Compound	Case	Method	Remark	Result
amorphous In-Ga oxide (In:Ga = 2:1)	O atom (of a hydroxyl; neighbours Ga at 1.91 Å (which has 4 O), Ga at 1.95 Å (5 O); H at 1.016 Å; 1.02 Å from the defect) at interstitial H (charge +1; as a hydroxyl; nearest metals Ga at 2.3 Å, Ga at 2.5 Å, In at 2.7 Å, In at 3.1 Å and In at 3.3 Å)	r²SCAN	such values missed their lab check; a learned potential made the glass; includes a lasting rearrangement of the glass	¹⁷O NMR quadrupolar coupling parameter C_Q 5.11 MHz; EFG tensor asymmetry 0.41
an antiparallel bilayer of SnSe2 sliding from AbC AcB to AbC BaC stacking	at -2% biaxial strain, sites lettered from the bottom, anions in capitals	rev-vdW-DF2	not checked against measurements	a (fixed at the monolayer value for the given strain) 3.762 Å; change in the electrostatic potential rise from the vacuum below to the vacuum above -50.3 mV; 2D switchable OOP polarization (half the absolute change in dipole moment per area) 0.223 pC/m; second-order 2D elastic constant C11 of a single sheet 72.4 N/m; second-order 2D elastic constant C12 of a single sheet 19.8 N/m